First-principles data

Q: What does r2SCAN and PBEsol+U give for TlMnAs<sub>3</sub>S<sub>6</sub> (space group P31c)?
A: The optical dielectric constant is 7.17, the ionic part of the relative permittivity is 7.23, the RI is 2.68, the optical anisotropy Δn is 0.497, the R (below E<sub>g</sub>) is 0.208 and the α<sub>e</sub> is 43.6 Å³ per formula unit.

Q: What does HSE06 + SOC give for electrons in the conduction band of PtSe (space group P4<sub>2</sub>/mmc)?
A: The thermoelectric power (TEP) at 600 K with doping of 1e+18 per cubic centimetre is -564 uV/K, the thermoelectric power (TEP) at 600 K with doping of 1e+19 per cubic centimetre is -368 uV/K, the thermoelectric power (TEP) at 600 K with doping of 1e+20 per cubic centimetre is -187 uV/K and the thermoelectric power (TEP) at 600 K with doping of 1e+21 per cubic centimetre is -78 uV/K.